First-principles data

* cubic K3Mo4O12 [Im-3m]: r2SCAN meta-GGA calculated band-gap energy 0.00 eV
* Fm-3m LiCl(100) on I-42m Ag2ZnSnS4(001): r²SCAN+rVV10 with HSE06 band edges E_v(LiCl) - E_v(Ag2ZnSnS4) -2.75 eV, E_c(LiCl) - E_c(Ag2ZnSnS4) 3.82 eV
* TaNb6W3 [P21/m], (110) surface: r2SCAN meta-GGA surface energy per unit area 2.92 J/m²
* GaSb(100) [F-43m]/In4Te3(010) [Pnnm] heterojunction: r²SCAN+rVV10 with HSE06 band edges E_v(GaSb) - E_v(In4Te3) -0.0168 eV, E_c(GaSb) - E_c(In4Te3) 0.131 eV
* GaAs0.0625Sb0.9375/In0.75Al0.25As on InP(001): HSE06 + spin-orbit coupling E_c(In0.75Al0.25As) - E_c(GaAs0.0625Sb0.9375) -0.668 eV, E_v(GaAs0.0625Sb0.9375) - E_v(In0.75Al0.25As) 0.858 eV, calculated bandgap of GaAs0.0625Sb0.9375 0.688 eV, calculated bandgap of In0.75Al0.25As 0.878 eV
* hexagonal scandium aluminate [P6_3/mmc]: r2SCAN meta-GGA E_f -3.56 eV per atom
* Li3TaO4(001) [C2/c]/AuBr(001) [P4_2/ncm] heterojunction: r²SCAN+rVV10 with HSE06 band edges E_v(Li3TaO4) - E_v(AuBr) -1.71 eV, E_c(Li3TaO4) - E_c(AuBr) 1.94 eV
* tetragonal Na2Bi2ZrTi3O12 [P4]: r2SCAN meta-GGA mean atomic volume 11.9 A^3/atom
* GaSb(100) [F-43m]/Ge(100) [Fd-3m] heterojunction: r²SCAN+rVV10 with HSE06 band edges E_v(GaSb) - E_v(Ge) -0.238 eV, E_c(GaSb) - E_c(Ge) -0.295 eV [experimental value: the interface of Ge with GaSb: valence band offset = 0.2 eV (Ge's edge is the higher, (110) face, amorphous Ge on GaSb(110), photoemission), conduction band offset = 0.2 eV (Ge's edge is the higher, (110) face, amorphous Ge on GaSb(110), staggered gaps, photoemission)]
* Co(0001) on a GeO2(110) (rutile type) substrate: r²SCAN+rVV10 interface distance d_int 1.93 Å
* P212121 GeF2(100) on P3221 SiO2(10-10): r²SCAN+rVV10 minimum distance across the interface d_min 1.58 Å
* monolayer GaS stacked on monolayer SbI3: r²SCAN+rVV10 with HSE06 band edges E_c(GaS) - E_c(SbI3) 0.510 eV
* orthorhombic Ti4V5Mo3B8C4 [Amm2]: r2SCAN meta-GGA mean atomic volume 9.9 A^3/atom
* HgZnSnO4 [P4122]: r2SCAN meta-GGA mean atomic volume 13.1 A^3/atom
* TiO2(110) [P4_2/mnm]/CuBS2(101) [I-42d] heterojunction: r²SCAN+rVV10 with HSE06 band edges E_v(TiO2) - E_v(CuBS2) -2.19 eV, E_c(TiO2) - E_c(CuBS2) -1.56 eV
* TiO2(101) [P4_2/mnm]/CrSBr(001) [Pmmn] heterojunction: r²SCAN+rVV10 with HSE06 band edges E_v(TiO2) - E_v(CrSBr) 0.160 eV, E_c(TiO2) - E_c(CrSBr) 1.80 eV
* tetragonal Sc4CuBi2 [P-4m2]: r²SCAN+rVV10 shear modulus of elasticity 31 GPa, elastic modulus 81 GPa
* Bi2Te3(0001) [R-3m] with a Ba4Ta2O9(0001) [P6_3/m] overlayer: r²SCAN+rVV10 work of separation W_sep 0.224 J/m², minimum distance across the interface d_min 3.51 Å, dipole potential step across the interface -1.20 eV
* GaAs0.3125Sb0.6875/AlAs on In0.21Al0.79As(110): HSE06 + spin-orbit coupling E_c(AlAs) - E_c(GaAs0.3125Sb0.6875) 0.0859 eV, E_v(GaAs0.3125Sb0.6875) - E_v(AlAs) 1.38 eV, calculated bandgap of GaAs0.3125Sb0.6875 0.459 eV, calculated bandgap of AlAs 1.93 eV
* Y2MoO6(010) [C2/c] with a CaWO4(001) [I4_1/a] overlayer: r²SCAN+rVV10 work of separation W_sep 1.84 J/m², minimum distance across the interface d_min 2.23 Å, dipole potential step across the interface 0.0595 eV
* monolayer WSe2 stacked on monolayer PtSe2: r²SCAN+rVV10 with HSE06 band edges (remark: this method failed a lab check: barrier for holes) E_v(PtSe2) - E_v(WSe2) -0.544 eV
* trigonal Lu2AgGa3 [P3m1]: r2SCAN meta-GGA density 9.37 g/cc, energy relative to competing phases 8 meV per atom, cohesive energy of the solid 3.91 eV per atom, N(E_F) 0.22 per eV per atom
* Ru(0001) [P6_3/mmc]/SnO2(110) [P4_2/mnm] Schottky contact: r²SCAN+rVV10 with HSE06 band edges (remark: this method failed a lab check: a barrier's change between two metals on one substrate) φ_Bn -0.00534 eV, φ_Bp 2.86 eV
* cementite-type Pd3P: r2SCAN meta-GGA K_0 161 GPa